DFT results

oxygen interstitial (O_i) in a-In-Ga-Zn-O with In:Ga:Zn = 1:1:4, at a site where it rests at charge 0 as a peroxide ion, with O bonded to Zn at 2.03 Å, Zn at 2.10 Å, Zn at 2.11 Å, and O bonded to Zn at 1.96 Å, In at 2.26 Å
functional: HISS
remark: a learned potential made the glass; not checked against measurements, and a related check on crystals missed; one site in one model
(0/2-) level's depth below the conduction band minimum: 1.13 eV
(0/2-) level relative to the valence band maximum: 2.14 eV

amorphous Ga-Zn-O with Ga:Zn = 2:1, Zn atom (bonded to 4 O; to 5 O without the defect; 2.61 Å from the defect) at an O vacancy (charge 0; the missing O was bonded to 2 Ga and 2 Zn; nearest metals Ga at 1.4 Å, Ga at 1.6 Å, Zn at 2.1 Å, Zn at 2.6 Å and Ga at 3.4 Å)
functional: LAK on r2SCAN geometries
remark: such values missed their lab check; a learned potential made the glass
⁶⁷Zn quadrupole coupling constant (C_Q): -28.6 MHz